DFT results

Ca2VO3 (P-3m1)
functional: r2SCAN+U
elastic constant (C11): 258 GPa
elastic constant (C12): 74.5 GPa
elastic constant (C13): 81.3 GPa
elastic constant (C33): 242 GPa
elastic constant (C44): 104 GPa
elastic constant (C14): 17.8 GPa

C14H18N2Ni2O14 (P-1)
functional: r2SCAN+U+rVV10
elastic constant (C44): 26.3 GPa
elastic constant (C55): 30.5 GPa
elastic constant (C66): 28.2 GPa
elastic constant (C14): -21.2 GPa
elastic constant (C15): -18.7 GPa
elastic constant (C16): 19.1 GPa